Calculated properties

Within HSE06, Ba$_{8}$Hf$_{3}$Nb$_{4}$O$_{24}$ [Pm$\bar{3}$m, #221] is found to have an E$_{form}$ of -3.14 eV/atom.